{"compound": "ScNbGa2Sb2", "space_group": "Amm2, orthorhombic", "method": "PBE", "electronic density of states near the Fermi level (within about 0.2 eV) [states/eV per atom]": 0.337}